With r2SCAN+U, we obtain for Sr2CoFeO6 (I4/mmm) an interband ε2 (3 eV) of 6.3 and an interband ε2 (5 eV) of 1.1. Calculations on Cu2ZnAsS4 (I-42m) with r2SCAN yield a volume of 19.3 Å³/atom. With r2SCAN, we obtain for Ta2PtC (R-3m) an absorption of a small sphere in water (400 to 700 nm) of 14 μm²/μm³ and an absorption of a small sphere in water (700 to 1350 nm) of 4.8 μm²/μm³. With r2SCAN, we obtain for Cs3Ca2PaO6 (C2/m) a mean electron mass of 0.64 m_e.